Calculated properties

Formula, Symmetry, Case, Theory, Result
Ni8GeSi3, No. 6, -, PBEsol, density of states N(E) averaged over approximately EF ± 0.4 eV 0.428 states/eV per atom
Zr2Ti3N5, No. 139, "+1.5% biaxial strain in the (001) plane, other dimensions held", r2SCAN, density of states N(E) averaged over approximately EF ± 0.2 eV 0.429 states/eV per atom
HfZrO4, No. 115, -1.2% biaxial strain in the (001) plane, HSE06@PBE, theoretical lowest direct band-gap energy E_dir 6.494 eV
In6N5P, No. 8, -, r2SCAN, a 13.46 Å; unit cell dimension b 3.641 Å; lattice parameter c 8.665 Å; mass density 6.399 g cm⁻³; average distance from each atom to its closest neighbor 2.197 Å; interaxial angle β in the conventional cell 105.0 degrees
Fe3Pt2Ni3, No. 47, -, r2SCAN, total magnetic moment per atom 1.6 μB/atom
MgVPBr, No. 25, -, WC, density of states N(E) averaged over approximately EF ± 0.2 eV 0.665 states/eV per atom; Fermi velocity averaged over the Fermi surface 2.199 10⁵ m/s; spin polarization near the Fermi level 92.05 %; largest on-site spin moment 2.333 Bohr magnetons
GeSn5N8, No. 166, -, PBE, mass density 7.048 g cm⁻³; average distance from each atom to its closest neighbor 2.104 Å; a 6.387 Å; lattice parameter c 15.57 Å; mean radius of the first coordination shell around the tin site 2.167 Å
InAlSe3, No. 161, -, MACE-MPA-0 (machine-learned potential), bulk elastic modulus 61 GPa